Calculated properties

Within PET-MAD-S 1.6 (machine-learned potential), Ag4TiSe4 (I-42m) is found to have an elastic constant C44 of 7.54 GPa and a highest zone-centre vibration of the computed cell of 284.9 cm⁻¹.